Simulation summary

## silver(111) on bismuth oxychloride (001)
r2SCAN+rVV10 results
remark: this method failed a lab check: a work of adhesion's change between two substrates
reversible work per unit area to separate the interface into two free surfaces: 0.430 J/m^2
min(W_sep, 2γ_metal): 0.427 J/m^2
angle of contact: 131 °

## P42/nmc ZrO2(001) on Fm-3m BaSe(100)
r2SCAN+rVV10 results
work per unit area to separate the interface into two free surfaces: 0.634 J/m^2
closest atomic contact across the interface: 2.49 Å
interfacial dipole energy: 0.523 eV

## cubic aluminum(100)/tetragonal dimolybdenum boride (001)
r2SCAN+rVV10 results
work per unit area to separate the interface into two free surfaces: 4.50 J/m^2
closest atomic contact across the interface: 2.60 Å
ΔΦ (Al relative to Mo2B): -0.663 eV

## cubic zinc selenide (111)A/rhombohedral bismuth selenide (0001)
r2SCAN+rVV10 with HSE06 band edges results
VBO (ZnSe relative to Bi2Se3): 0.672 eV
CBO (ZnSe relative to Bi2Se3): 2.79 eV